amorphous In-Ga mixed oxide with a molar In-to-Ga ratio of 3:1, In atom (bonded to 4 O and 1 H; to 5 O without the defect; 1.91 Å from the defect) at an O vacancy holding one H (charge +1; as H on metal; the missing O was bonded to 3 In and 1 Ga; nearest metals In at 2.0 Å, In at 2.1 Å, Ga at 2.1 Å, In at 2.7 Å and Ga at 3.7 Å) | r2SCAN (remark: not checked against measurements; a learned potential made the glass; without the cell's charged background, about 0.2 eV higher per unit of positive charge; with the core hole its sign may differ) | In 1s binding energy shift in the initial-state approximation, relative to the In mean in the pristine film: 0.29 eV | In 1s binding energy shift without final-state effects, relative to the same atom in the absence of the defect: 0.33 eV
amorphous oxide with a metal composition of In:Ga:Zn = 10:1:1, In atom (bonded to 5 O; 2.26 Å from the defect) at an O vacancy with one H 3.6 Å away (charge -1; as H on metal; the missing O was bonded to 3 In and 1 Zn; the metals nearest to the vacant site are In at 1.7 Å, In at 2.0 Å, In at 2.3 Å, In at 3.5 Å and In at 3.9 Å) | r2SCAN (remark: not checked against measurements; a learned potential made the glass; it may ionize in a larger cell; metals trap two of the electrons, and in HSE06 such forms are almost never as stable as charge +1; without the cell's charged background, about 0.2 eV higher per unit of positive charge; with the core hole its sign may differ) | In 1s binding energy shift in the initial-state approximation, relative to the In mean in the pristine film: 0.13 eV | In 1s binding energy shift without final-state effects, relative to the same atom in the absence of the defect: 0.32 eV
amorphous In-Ga-Zn oxide (In:Ga:Zn = 2:2:1), In atom (with a share of the trapped electrons; neighbours O at 2.07, 2.26, 2.37 and 2.56 Å; nearest metal In at 2.82 Å; 3.34 Å from the defect) at interstitial H (charge -1; as a hydroxyl; nearest metals In at 2.6 Å, Ga at 2.7 Å, In at 2.8 Å, Ga at 2.8 Å and In at 2.8 Å) | r2SCAN (remark: not checked against measurements; a learned potential made the glass; metals trap two of the electrons, and in HSE06 such forms are almost never as stable as charge +1; includes a lasting rearrangement of the glass; without the cell's charged background, about 0.2 eV higher per unit of positive charge; with the core hole its sign may differ) | In 1s binding energy shift in the initial-state approximation, relative to the In mean in the pristine film: 0.13 eV | In 1s binding energy shift without final-state effects, relative to the same atom in the absence of the defect: 0.39 eV
non-crystalline In2O3, In atom (bonded to 5 O; to 6 O without the defect; 2.33 Å from the defect) at an O vacancy (charge 0; the missing O was bonded to 3 In; nearest metals In at 1.9 Å, In at 2.0 Å, In at 2.3 Å, In at 2.5 Å and In at 3.4 Å) | r2SCAN (remark: not checked against measurements; a learned potential made the glass; it may ionize in a larger cell; includes a lasting rearrangement of the glass; with the core hole its sign may differ) | In 1s binding energy shift in the initial-state approximation, relative to the In mean in the pristine film: 0.04 eV | In 1s binding energy shift without final-state effects, relative to the same atom in the absence of the defect: 0.35 eV
low-density a-InGaZnO4 model with ρ = 5.24 g·cm⁻³, In atom (with a share of the trapped electrons; neighbours O at 2.16, 2.29, 2.30 and 2.50 Å; nearest metal In at 2.84 Å; 1.77 Å from the defect) at an O vacancy holding one H (charge -1; as H on metal; the missing O was bonded to 2 In and 1 Zn; nearest metals In at 1.5 Å, In at 1.8 Å, Zn at 2.1 Å, Ga at 3.3 Å and Zn at 3.5 Å) | r2SCAN (remark: not checked against measurements; a learned potential made the glass; it may ionize in a larger cell; metals trap two of the electrons, and in HSE06 such forms are almost never as stable as charge +1; without the cell's charged background, about 0.2 eV higher per unit of positive charge; with the core hole its sign may differ) | In 1s binding energy shift in the initial-state approximation, relative to the In mean in the pristine film: 0.36 eV | In 1s binding energy shift without final-state effects, relative to the same atom in the absence of the defect: 0.20 eV
amorphous oxide with a metal composition of In:Ga:Zn = 5:1:3, In atom (bonded to 6 O; 3.01 Å from the defect) at an O vacancy with one H 3.7 Å away (charge +1; as H on metal; the missing O was bonded to 3 In and 1 Zn; the metals nearest to the vacant site are Zn at 1.6 Å, In at 2.1 Å, In at 2.6 Å, Zn at 3.0 Å and In at 3.0 Å) | r2SCAN (remark: not checked against measurements; a learned potential made the glass; without the cell's charged background, about 0.2 eV higher per unit of positive charge; with the core hole its sign may differ) | In 1s binding energy shift in the initial-state approximation, relative to the In mean in the pristine film: 0.00 eV | In 1s binding energy shift without final-state effects, relative to the same atom in the absence of the defect: -0.23 eV
amorphous In-Ga-Zn oxide (In:Ga:Zn = 3:2:1), In atom (with a share of the trapped electrons; neighbours O at 2.09, 2.13 and 2.20 Å; nearest metal In at 2.93 Å; 4.35 Å from the defect) at an O vacancy holding one H (charge -1; as H on metal; the missing O was bonded to 2 In and 1 Ga; nearest metals Ga at 1.9 Å, In at 2.3 Å, In at 2.3 Å, In at 3.3 Å and In at 3.5 Å) | r2SCAN (remark: not checked against measurements; a learned potential made the glass; it may ionize in a larger cell; metals trap two of the electrons, and in HSE06 such forms are almost never as stable as charge +1; without the cell's charged background, about 0.2 eV higher per unit of positive charge; with the core hole its sign may differ) | In 1s binding energy shift in the initial-state approximation, relative to the In mean in the pristine film: -0.20 eV | In 1s binding energy shift without final-state effects, relative to the same atom in the absence of the defect: -0.36 eV
amorphous In-Zn oxide (In:Zn = 1:1), In atom (bonded to 5 O; 3.39 Å from the defect) at an O vacancy with one H 3.6 Å away (charge -1; as H on metal; the missing O was bonded to 1 In and 3 Zn; the metals nearest to the vacant site are In at 2.0 Å, Zn at 2.1 Å, In at 2.4 Å, In at 2.6 Å and Zn at 3.1 Å) | r2SCAN (remark: not checked against measurements; a learned potential made the glass; it may ionize in a larger cell; metals trap two of the electrons, and in HSE06 such forms are almost never as stable as charge +1; without the cell's charged background, about 0.2 eV higher per unit of positive charge; with the core hole its sign may differ) | In 1s binding energy shift in the initial-state approximation, relative to the In mean in the pristine film: 0.17 eV | In 1s binding energy shift without final-state effects, relative to the same atom in the absence of the defect: 0.19 eV
amorphous oxide with a metal composition of In:Ga:Zn = 2:3:1, In atom (bonded to 4 O and 1 H; to 6 O without the defect; 2.26 Å from the defect) at an O vacancy holding two H (charge +2; as one H on metal and a hydroxyl; the missing O was bonded to 2 In and 2 Ga; nearest metals Ga at 1.9 Å, Ga at 2.4 Å, In at 2.5 Å, In at 3.0 Å and In at 3.4 Å) | r2SCAN (remark: not checked against measurements; a learned potential made the glass; without the cell's charged background, about 0.2 eV higher per unit of positive charge; with the core hole its sign may differ) | In 1s binding energy shift in the initial-state approximation, relative to the In mean in the pristine film: 0.39 eV | In 1s binding energy shift without final-state effects, relative to the same atom in the absence of the defect: 0.62 eV
amorphous In-Zn mixed oxide with a molar In-to-Zn ratio of 5:1, In atom (bonded to 5 O and 1 H; to 6 O without the defect; 2.01 Å from the defect) at an O vacancy holding one H (charge +1; as H on metal; the missing O was bonded to 3 In and 1 Zn; nearest metals In at 1.8 Å, In at 2.0 Å, Zn at 2.2 Å, In at 2.4 Å and In at 3.4 Å) | r2SCAN (remark: not checked against measurements; a learned potential made the glass; includes a lasting rearrangement of the glass; without the cell's charged background, about 0.2 eV higher per unit of positive charge; with the core hole its sign may differ) | In 1s binding energy shift in the initial-state approximation, relative to the In mean in the pristine film: 0.25 eV | In 1s binding energy shift without final-state effects, relative to the same atom in the absence of the defect: 0.20 eV
amorphous oxide with a metal composition of In:Ga:Zn = 2:1:1, In atom (bonded to 5 O; 3.99 Å from the defect) at an O vacancy holding one H (charge -1; as H on metal; the missing O was bonded to 1 Ga and 2 Zn; nearest metals Zn at 1.6 Å, Ga at 1.6 Å, Zn at 2.6 Å, Zn at 2.7 Å and Zn at 3.4 Å) | r2SCAN (remark: not checked against measurements; a learned potential made the glass; it may ionize in a larger cell; metals trap two of the electrons, and in HSE06 such forms are almost never as stable as charge +1; without the cell's charged background, about 0.2 eV higher per unit of positive charge; with the core hole its sign may differ) | In 1s binding energy shift in the initial-state approximation, relative to the In mean in the pristine film: -0.04 eV | In 1s binding energy shift without final-state effects, relative to the same atom in the absence of the defect: -0.11 eV
amorphous In-Ga mixed oxide with a molar In-to-Ga ratio of 2:1, In atom (bonded to 5 O; to 6 O without the defect; 3.01 Å from the defect) at interstitial H (charge +1; as a hydroxyl; nearest metals In at 2.3 Å, Ga at 2.4 Å, Ga at 2.7 Å, In at 3.0 Å and In at 3.2 Å) | r2SCAN (remark: not checked against measurements; a learned potential made the glass; without the cell's charged background, about 0.2 eV higher per unit of positive charge; with the core hole its sign may differ) | In 1s binding energy shift in the initial-state approximation, relative to the In mean in the pristine film: 0.60 eV | In 1s binding energy shift without final-state effects, relative to the same atom in the absence of the defect: 0.16 eV
amorphous In-Ga-Zn oxide (In:Ga:Zn = 3:1:2), In atom (bonded to 6 O; 3.62 Å from the defect) at an O vacancy (charge 0; the missing O was bonded to 3 In and 1 Ga; nearest metals In at 1.5 Å, Ga at 1.8 Å, In at 2.3 Å, In at 2.4 Å and Zn at 3.0 Å) | r2SCAN (remark: not checked against measurements; a learned potential made the glass; it may ionize in a larger cell; with the core hole its sign may differ) | In 1s binding energy shift in the initial-state approximation, relative to the In mean in the pristine film: 0.16 eV | In 1s binding energy shift without final-state effects, relative to the same atom in the absence of the defect: 0.09 eV
amorphous In-Ga mixed oxide with a molar In-to-Ga ratio of 1:1, In atom (with a share of the trapped electrons; neighbours O at 2.09, 2.14 and 2.15 Å; nearest metal Ga at 2.60 Å; 1.66 Å from the defect) at an O vacancy with one H 2.1 Å away (charge -1; as H on metal; the missing O was bonded to 3 Ga; the metals nearest to the vacant site are Ga at 1.7 Å, In at 1.7 Å, Ga at 2.7 Å, Ga at 3.3 Å and Ga at 3.4 Å) | r2SCAN (remark: not checked against measurements; a learned potential made the glass; metals trap two of the electrons, and in HSE06 such forms are almost never as stable as charge +1; includes a lasting rearrangement of the glass; without the cell's charged background, about 0.2 eV higher per unit of positive charge; with the core hole its sign may differ) | In 1s binding energy shift in the initial-state approximation, relative to the In mean in the pristine film: 0.62 eV | In 1s binding energy shift without final-state effects, relative to the same atom in the absence of the defect: -0.12 eV
amorphous oxide with a metal composition of In:Ga:Zn = 2:1:3, In atom (bonded to 6 O; 3.69 Å from the defect) at two interstitial H from a split H2 (charge 0; as one H on metal and a hydroxyl; the metals nearest to either H are Zn at 1.7 Å, Zn at 1.8 Å, Zn at 2.2 Å, In at 2.6 Å and In at 2.8 Å) | r2SCAN (remark: not checked against measurements; a learned potential made the glass; with the core hole its sign may differ) | In 1s binding energy shift in the initial-state approximation, relative to the In mean in the pristine film: -0.10 eV | In 1s binding energy shift without final-state effects, relative to the same atom in the absence of the defect: 0.04 eV
amorphous In-Zn mixed oxide with a molar In-to-Zn ratio of 2:1, In atom (bonded to 5 O and 1 H; to 6 O without the defect; 1.98 Å from the defect) at interstitial H (charge -1; as H on metal; nearest metals Zn at 2.0 Å, In at 2.0 Å, Zn at 2.0 Å, Zn at 2.3 Å and Zn at 3.1 Å) | r2SCAN (remark: not checked against measurements; a learned potential made the glass; it may ionize in a larger cell; usually not the lowest form at this charge; without the cell's charged background, about 0.2 eV higher per unit of positive charge; with the core hole its sign may differ) | In 1s binding energy shift in the initial-state approximation, relative to the In mean in the pristine film: -0.07 eV | In 1s binding energy shift without final-state effects, relative to the same atom in the absence of the defect: -0.09 eV